bare TiN(100) slab, reaction MoCl5 → MoCl4* + Cl* at a full inhibitor layer of octylphosphonic acid (bound by OctPO3H2 → PC8H18O3* + ½ H2; 5.0 per nm²), 1.78 nm² cell; rev-vdW-DF2//r²SCAN+rVV10 (remark: not checked against measurements; a product has no bond to the surface, and might desorb); ΔE, separated reactants → adsorbed products -1.35 eV
Cu2O(100) with 5.6 bridging OH per nm² (a model of copper's native oxide), carrying the product of CoCp(CO)2 → C7H4CoO2* + H* (by C-H scission), reaction Co(CO)2(C5H4)* + H2 → Co(CO)(C5H4)(H2)* + CO (with the co-reactant's H-H bond parted), 1.43 nm² cell; r²SCAN+rVV10 (remark: not checked against measurements; the precursor's own reaction is doubtful); ΔE, separated reactants → adsorbed products 0.76 eV; energy of the separated products relative to the separated reactants 1.02 eV; reaction energy from the separated reactants to the separated products, with the surface annealed 0.90 eV; ΔE_des (gaseous product) 0.26 eV
adsorbate-free amorphous HfO2, reaction [C6H5N]H* + MoO2Cl2 → [C6H5N]MoO2Cl* + HCl at a full inhibitor layer of aniline (bound by aniline → C6H6N* + H*; 1.7 per nm²), less one molecule per cell,, 1.19 nm² cell; HSE06-D3(BJ)//r²SCAN+rVV10 (remark: not checked against measurements; one patch of a glass that a learned potential made; the reference layer relaxed to a lower form); energy of the separated products relative to the separated reactants -0.91 eV
β-phase Si3N4(0001) covered by 6.0 OH and 6.0 NH per nm², reaction O-H* + Ru(C6H6)(chd) → O-Ru(chd)(C6H6·H)* (Ru(C6H6)(chd) = (benzene)(1,3-cyclohexadiene)ruthenium), 1.50 nm² cell; rev-vdW-DF2//r²SCAN+rVV10 (remark: not checked against measurements; the slab has a lower form); ΔE, separated reactants → adsorbed products 0.39 eV
amorphous Al2O3 with 7.2 OH per nm², carrying the product of O-H* + Ru(EtCp)(dmpd) → O-Ru(EtCp)* + Hdmpd, reaction Ru(EtCp)* + H2 → RuH* + EtCpH, 1.11 nm² cell; HSE06-D3(BJ)//r²SCAN+rVV10 (remark: not checked against measurements; one patch of a glass that a learned potential made; the reference surface relaxed to a lower form; the slab has a lower form); energy of the separated products relative to the separated reactants 3.47 eV; reaction energy from the separated reactants to the separated products, with the surface annealed 3.16 eV
hexagonal-phase La2O3(0001) hydroxylated to 10.0 OH groups/nm², reaction [C4H9S]* + MoO2Cl2 → Cl* + [C4H9S]MoO2Cl at a full inhibitor layer of butanethiol (bound by BuSH + OH* → C4H9S* + H2O; 5.8 per nm²), less one molecule per cell,, 1.20 nm² cell; rev-vdW-DF2//r²SCAN+rVV10 (remark: not checked against measurements; other bonds change too; the slab has a lower form; the surface has many forms, and lower ones may exist); energy of the separated products relative to the separated reactants -0.19 eV
Rh(111) (clean surface), reaction MoF6 → MoF5* + F*, 0.99 nm² cell; RPBE//r²SCAN+rVV10 (remark: not checked against measurements; its electronic state is in doubt; r2SCAN+rVV10's magnetism here may be an artefact); ΔE_rxn (separated reactants → adsorbed products, surface annealed) 1.00 eV
amorphous SiO2 with 4.1 OH per 100 Å² of surface, reaction C6H15Si* + H2O → C6H16OSi + H* at a full inhibitor layer of butyl(dimethylamino)dimethylsilane (bound by SiMe2(nBu)(NMe2) + H* → SiC6H15* + C2H7N; 2.1 per nm²), 1.45 nm² cell; ωB97M-V//r²SCAN+rVV10 (remark: r2SCAN+rVV10 missed its lab check on layers' densities and losses; one patch of a glass that a learned potential made; the slab has a lower form); ΔE, separated reactants → adsorbed products -0.17 eV; energy of the separated products relative to the separated reactants 0.97 eV; ΔE_des (gaseous product) 1.14 eV